DFT results

r²SCAN+rVV10 gives tetragonal Zr4FePd intermetallic [P4/mmm, tetragonal] an E_form of -0.24 eV per atom.
r²SCAN predicts that BaLaTe2 [R-3m] (-1% biaxial strain in the (0001) plane) has an out-of-plane strain normal to (0001) of 1.088 %.
LDA (VWN) gives TaRuSb [F-43m] (+3.6% uniaxial strain along [001], other dimensions held) a calculated minimum direct band gap of 1.677 eV.
G0W0+BSE predicts that cubic lanthanum aluminum chloride LaAlCl6 [Fm-3m, cubic] (remark: doubtful) has an Eb^exc of the direct-exciton ground state of 1.555 eV, an EX (lowest bright state) of 6.127 eV and an index of refraction at 589 nm (excitons included) of 1.629.